Relaxed structures from a DFT study of the etch step *NH + HBr(g) → Br (on 3 Mo) + *NH-H (HBr splitting its H-Br bond; once the site has reacted with 1 HBr) on bare β-Mo2N(001)

They can include metastable forms and reference structures, such as a clean host or a free molecule. Learned potentials proposed many of the starting structures, and made any amorphous part.

A slab (BrHMo64N32, net moment 0.1 μB), relaxed in r2SCAN+rVV10 with the first 48 atoms held:
98
Lattice="12.0144 0 0 0 12.0144 0 0 0 22.5" pbc="T T F"
Mo 3.004 0 6
Mo 9.011 0 6
Mo 0 3.004 6
Mo 6.007 3.004 6
Mo 3.004 6.007 6
Mo 9.011 6.007 6
Mo 0 9.011 6
Mo 6.007 9.011 6
N 4.505 1.502 6.111
N 10.513 1.502 6.111
N 1.502 4.505 6.111
N 7.509 4.505 6.111
N 4.505 7.509 6.111
N 10.513 7.509 6.111
N 1.502 10.513 6.111
N 7.509 10.513 6.111
Mo 0 0 6.221
Mo 6.007 0 6.221
Mo 3.004 3.004 6.221
Mo 9.011 3.004 6.221
Mo 0 6.007 6.221
Mo 6.007 6.007 6.221
Mo 3.004 9.011 6.221
Mo 9.011 9.011 6.221
Mo 1.502 1.502 7.975
Mo 7.509 1.502 7.975
Mo 4.505 4.505 7.975
Mo 10.513 4.505 7.975
Mo 1.502 7.509 7.975
Mo 7.509 7.509 7.975
Mo 4.505 10.513 7.975
Mo 10.513 10.513 7.975
N 3.004 0 8.085
N 9.011 0 8.085
N 0 3.004 8.085
N 6.007 3.004 8.085
N 3.004 6.007 8.085
N 9.011 6.007 8.085
N 0 9.011 8.085
N 6.007 9.011 8.085
Mo 4.505 1.502 8.196
Mo 10.513 1.502 8.196
Mo 1.502 4.505 8.196
Mo 7.509 4.505 8.196
Mo 4.505 7.509 8.196
Mo 10.513 7.509 8.196
Mo 1.502 10.513 8.196
Mo 7.509 10.513 8.196
N 1.509 1.508 10.105
N 7.509 1.502 10.062
Mo 9.001 3.012 10.147
N 4.522 4.521 10.074
N 10.514 4.5 10.071
N 1.502 7.506 10.074
N 7.497 7.504 10.058
Mo 3.015 8.997 10.149
Mo 8.987 9.001 10.099
N 4.503 10.51 10.068
N 10.513 10.508 10.117
Mo 12.007 12.008 10.137
Mo 3.014 3.017 10.172
Mo 0.004 5.998 10.179
Mo 6.011 6.021 10.194
Mo 6.011 12.005 10.166
Mo 6.017 2.992 10.306
Mo 12.009 2.988 10.298
Mo 3.011 6.013 10.309
Mo 9.013 6.006 10.301
Mo 0.003 9.042 10.308
Mo 5.984 8.99 10.302
Mo 2.981 12.002 10.301
Mo 9.007 12.004 10.281
Mo 10.612 1.462 11.923
Mo 10.506 7.51 11.946
Mo 4.492 1.511 11.955
Mo 1.511 4.493 11.958
Mo 7.521 4.501 11.968
Mo 4.5 7.509 11.973
Mo 7.567 10.545 11.962
Mo 1.412 10.599 11.951
Mo 1.424 1.412 12.1
Mo 7.524 1.458 12.066
Mo 4.497 4.459 12.063
Mo 10.502 4.548 12.058
Mo 1.502 7.509 12.061
Mo 7.487 7.451 12.055
Mo 4.484 10.47 12.054
Mo 10.56 10.694 12.15
N 9.049 8.992 12.181
N 2.956 2.965 12.344
N 9.036 2.979 12.289
N 2.958 9.031 12.332
N 5.965 12.01 12.305
N 0.017 6.004 12.364
N 5.979 5.982 12.37
N 0.028 0.017 13.01
H 11.998 0.044 14.035
Br 8.805 11.554 14.179

A slab (Br2H2Mo64N32, net moment 0.2 μB), relaxed in r2SCAN+rVV10 with the first 48 atoms held:
100
Lattice="12.0144 0 0 0 12.0144 0 0 0 22.5" pbc="T T F"
Mo 3.004 0 6
Mo 9.011 0 6
Mo 0 3.004 6
Mo 6.007 3.004 6
Mo 3.004 6.007 6
Mo 9.011 6.007 6
Mo 0 9.011 6
Mo 6.007 9.011 6
N 4.505 1.502 6.111
N 10.513 1.502 6.111
N 1.502 4.505 6.111
N 7.509 4.505 6.111
N 4.505 7.509 6.111
N 10.513 7.509 6.111
N 1.502 10.513 6.111
N 7.509 10.513 6.111
Mo 0 0 6.221
Mo 6.007 0 6.221
Mo 3.004 3.004 6.221
Mo 9.011 3.004 6.221
Mo 0 6.007 6.221
Mo 6.007 6.007 6.221
Mo 3.004 9.011 6.221
Mo 9.011 9.011 6.221
Mo 1.502 1.502 7.975
Mo 7.509 1.502 7.975
Mo 4.505 4.505 7.975
Mo 10.513 4.505 7.975
Mo 1.502 7.509 7.975
Mo 7.509 7.509 7.975
Mo 4.505 10.513 7.975
Mo 10.513 10.513 7.975
N 3.004 0 8.085
N 9.011 0 8.085
N 0 3.004 8.085
N 6.007 3.004 8.085
N 3.004 6.007 8.085
N 9.011 6.007 8.085
N 0 9.011 8.085
N 6.007 9.011 8.085
Mo 4.505 1.502 8.196
Mo 10.513 1.502 8.196
Mo 1.502 4.505 8.196
Mo 7.509 4.505 8.196
Mo 4.505 7.509 8.196
Mo 10.513 7.509 8.196
Mo 1.502 10.513 8.196
Mo 7.509 10.513 8.196
Mo 6.001 0 10.043
N 1.503 1.506 10.108
N 7.497 1.509 10.06
Mo 3.02 3.021 10.128
N 4.52 4.521 10.063
N 10.51 4.498 10.085
N 1.511 7.514 10.083
N 7.493 7.495 10.063
Mo 8.985 8.989 10.113
N 4.511 10.507 10.051
N 10.506 10.511 10.112
Mo 8.984 3.004 10.178
Mo 0.004 6.007 10.182
Mo 6.01 6.011 10.196
Mo 3.033 9.012 10.171
Mo 0.005 12.011 10.154
Mo 3.004 0.008 10.268
Mo 9.025 0.006 10.272
Mo 0.009 2.981 10.312
Mo 6.042 3.017 10.305
Mo 3.003 6.006 10.31
Mo 9.002 5.993 10.309
Mo 5.969 8.995 10.306
Mo 12.006 9.031 10.27
Mo 10.623 1.436 11.926
Mo 4.455 1.453 11.939
Mo 1.391 10.55 11.949
Mo 7.56 10.569 11.935
Mo 1.516 4.498 11.959
Mo 7.518 4.509 11.977
Mo 4.491 7.499 11.979
Mo 10.498 7.522 11.97
N 6.01 0.011 12.102
Mo 1.498 1.339 12.125
Mo 7.669 1.505 12.077
Mo 4.523 4.508 12.053
Mo 10.51 4.538 12.067
Mo 1.438 7.51 12.069
Mo 7.476 7.492 12.055
Mo 4.379 10.524 12.069
Mo 10.583 10.638 12.126
N 2.957 3.008 12.243
N 9.031 9.014 12.211
N 9.08 3.03 12.346
N 2.966 8.988 12.323
N 6.003 5.996 12.384
N 12.005 5.99 12.371
H 0 9.019 12.388
N 0.01 0.02 12.992
H 0.008 0.01 14.02
Br 8.527 11.849 14.149
Br 3.481 0.186 14.151
